rev-vdW-DF2 predicts that an adatom of Si on free-standing monolayer MoSi2N4 (remark: not checked against measurements) has a formation energy when neutral (from diamond-structure Si) of 3.82 eV.